Computed values

Al3InP4 (P-43m), -1% uniaxial strain along [001]
functional: GFN1-xTB (tight binding)
energy relative to the unstrained cell: 0.388 meV/atom
uniaxial stress, positive in tension: -0.551 GPa